First-principles data

| Crystal | Space group | System | Functional | Remark | Result |
|---|---|---|---|---|---|
| TaCu2Al | P4mm, tetragonal | Ga_Al defect, 1-in-8 replacement | r²SCAN+D3(BJ) | - | substitution energy E_sub 0.28 eV |
| Pd5Al3 | Pbam, orthorhombic | Pt_Pd defect (next to 5 Al and 7 Pd), 1-in-20 replacement | vdW-DF-cx | doubtful: it includes the strain energy of another functional's geometry | substitution energy E_sub -0.17 eV |
| VMo2TaS8 | Pmm2, orthorhombic | Cr_Mo defect (site 2 of 2), 1-in-4 replacement | optB88-vdW | - | near-Fermi-level density of states (DOS, window half-width ≈ 0.4 eV) 0.519 states/eV per atom; spin polarisation of the electronic states near the Fermi level -9.27 %; net spin magnetisation per cell 1.023 μ_B; largest single-site spin moment (m_max) 1.029 μ_B |
| Zn3S2Te | Imm2, orthorhombic | neutral Vac_Zn defect (next to 3 S and 1 Te), vs. pure elements, 30 atoms/cell | r²SCAN+D3(BJ) | - | defect formation energy 3.27 eV |
| AgMnTiS4 | Imma, orthorhombic | In_Ti defect, 1-in-4 replacement | TM | - | near-Fermi-level density of states (DOS, window half-width ≈ 0.4 eV) 0.407 states/eV per atom; net spin magnetisation per cell 0.050 μ_B; largest single-site spin moment (m_max) 3.103 μ_B |
| Sc3SnO | C2/m, monoclinic | Mn_Sn defect, 1-in-6 replacement | WC | - | near-Fermi-level density of states (DOS, window half-width ≈ 0.4 eV) 0.752 states/eV per atom; spin polarisation of the electronic states near the Fermi level -6.40 %; net spin magnetisation per cell 0.544 μ_B; largest single-site spin moment (m_max) 2.560 μ_B |
| BaH2I2O7 | C2/c, monoclinic | As_O defect (site 4 of 4), 1-in-14 replacement | GGA-PBEsol | - | calculated maximum bandgap in the neighbourhood of the Fermi energy 0.717 eV; calculated HOMO-LUMO energy gap ΔE_HL 0.505 eV |
| Pd6NiAg | P4/mmm, tetragonal | neutral Ni_Pd defect (next to 2 Ag, 2 Ni and 8 Pd), 32-atom simulation cell | HISS | doubtful: the cells may be in different spin or electronic states, so their differences needn't come from the stated change | near-Fermi-level density of states (DOS, window half-width ≈ 0.4 eV) 0.334 states/eV per atom; spin polarisation of the electronic states near the Fermi level -44.78 %; net spin magnetisation per cell 12.48 μ_B; largest single-site spin moment (m_max) 1.646 μ_B |
| MnPt4Ni5 | P4/m, tetragonal | - | SevenNet-l3i5 (machine-learned potential) | - | bulk modulus B 153 GPa |
| At2BrCl5 | Cm, monoclinic | - | SCAN+rVV10 | doubtful | average electron effective mass 0.91 m_0 |
| (110) Ir3Rh2 surface | I4/mmm, tetragonal | 3.8-Å-thick slab | HSE | - | near-Fermi-level density of states (DOS, window half-width ≈ 0.2 eV) 1.161 states/eV per atom |
| Ac4Se2TeSH4 | C2/m, monoclinic | - | HSE | - | average volume per atom 22.3 Å^3/atom |
| In2AlAs3 | P21, monoclinic | neutral As_i defect, vs. pure elements, 48 atoms/cell | PET-OMat-S (machine-learned potential) | - | defect formation energy 2.35 eV |
| (11-20) Fe2Co2Ni surface | R3m, rhombohedral | 3.7-Å-thick slab | AM05 | - | workfunction 3.77 eV |
| Ga3AlP2As2 | Fmm2, orthorhombic | neutral As_P defect, vs. pure elements, 32 atoms/cell | HSE | doubtful: it includes the strain energy of another functional's geometry | defect formation energy 0.14 eV |
| Mo3Ru | Pm-3n, cubic | - | r²SCAN | - | near-Fermi-level density of states (DOS, window half-width ≈ 0.4 eV) 1.037 states/eV per atom |